Calculated properties

r2SCAN+rVV10 run on pyridine adsorbed on amorphous HfO2 with 6.7 OH per nm², not dissociated, surface concentration 0.84E14 cm-2 (remark: one small patch, and a learned potential made the glass) finished: shortest N(adsorbate)-Hf(surface) bond length = 2.52 Å